* GaSr4LiAs4 (space group Cm): GGA-PBE mean Sr NN distance 3.052 Å